| Crystal | Space group | Case | Method | Remark | Result |
|---|---|---|---|---|---|
| CrMnP | P-62m | - | r²SCAN+SOC | - | orbital magnetic moment of chromium with spins along c -0.013 μB; orbital magnetic moment of manganese with spins along c 0.014 μB; orbital moment of Cr for a-axis magnetisation -0.014 μB; orbital moment of Mn for a-axis magnetisation 0.012 μB |
| Ag5Os2Cl12 | P-1 | - | r²SCAN+rVV10 | - | electric field gradient V_zz at Os 78.3 ×10²¹ V/m²; Os quadrupolar asymmetry parameter η_Q 0.10; Os quadrupolar coupling constant C_Q (absolute value) 1628 MHz; max. NQR freq. (Os) 815 MHz |
| calcium pyrovanadate | C2/m | interstitial calcium (Ca_i), in the growth regime where the defect forms most readily | r²SCAN with HSE06 band edges | - | defect formation energy at mid-gap 0.07 eV |
| AuRb3BrCl | P2_1/m | 197Au Mössbauer spectrum | r²SCAN+rVV10 | - | quadrupole splitting (QS) at the Au site 0.29 mm/s; electric field gradient V_zz at Au 2.69 ×10²¹ V/m²; Au quadrupolar asymmetry parameter η_Q 0.34 |
| W2Sr3O9 | C2/c | tungsten on the strontium site (W_Sr), site multiplicity 4, Wyckoff letter e, coordinates 0 0.24 0.25 | HSE06 hybrid DFT | - | charge-state transition level (+2/+3) referenced to the VBM 3.64 eV; charge-state transition level (+2/+3) under the CBM 0.66 eV |
| PdCoSc2 | P4/mmm | - | r²SCAN+SOC | - | MCA constant 0.12 MJ/m³; magnetocrystalline anisotropy (MCA) 0.049 meV per magnetic atom |
| Ga4PtIr3Ca2 | P-4m2 | - | r2SCAN meta-GGA | - | electric field gradient V_zz at Pt 27.8 ×10²¹ V/m²; Pt quadrupolar asymmetry parameter η_Q 0.00 |
| AlW2TiC2 | P6_3/mmc | - | r2SCAN meta-GGA | - | energy of the lowest-lying plasmon 23.42 eV; energy width ΔE of the hyperbolic window 0.00 eV |
| AlAuAg14 | Amm2 | 197Au Mössbauer spectrum | r2SCAN meta-GGA | - | quadrupole splitting (QS) at the Au site -0.39 mm/s; electric field gradient V_zz at Au -3.65 ×10²¹ V/m²; Au quadrupolar asymmetry parameter η_Q 0.03 |
| AuMg2Ge | P4/mmm | 197Au Mössbauer spectrum | r2SCAN meta-GGA | - | quadrupole splitting (QS) at the Au site 0.07 mm/s |
| YbAu | Pnma | - | r2SCAN meta-GGA | - | electric field gradient V_zz at Au 13.8 ×10²¹ V/m²; Au quadrupolar asymmetry parameter η_Q 0.41; Au quadrupolar coupling constant C_Q (absolute value) 183 MHz; max. NQR freq. (Au) 93.8 MHz |
| Ti4AmSr2NaO12 | P-42m | - | r2SCAN meta-GGA | - | formation energy per atom -3.3 eV/atom |
| ZnAs(010)/BiFeO3(11-20) heterojunction | - | - | r²SCAN+rVV10 with HSE06 band edges | - | valence band offset ΔE_v (positive if lower in BiFeO3) 2.20 eV; conduction band offset ΔE_c (positive if lower in BiFeO3) -0.27 eV |
| Pd5Fe2V | Pbam | - | r²SCAN+SOC | - | MCA constant 0.14 MJ/m³; magnetocrystalline anisotropy (MCA) 0.033 meV per magnetic atom; anisotropy field B_a 0.68 T; dimensionless magnetic hardness (κ) 0.81; theoretical (BH)_max 53 kJ/m³ |
| praseodymium indate | Pnma | iron incorporated on the indium sublattice (Fe_In) | r²SCAN with HSE06 band edges | 4f levels left out | charge-state transition level (-1/0) under the CBM 0.70 eV |
| LaPd5 on Si(111) | - | - | r2SCAN meta-GGA | - | interface energy -1.34 J m⁻² |